Simulation summary

formula  space group  functional  absorption of a small sphere in water (400 to 700 nm) [μm²/μm³]  absorption of a small sphere in water (700 to 1350 nm) [μm²/μm³]
tetragonal Fr$_2$CrBr$_4$  I4/mmm  r2SCAN+U+rVV10  0.69  6.1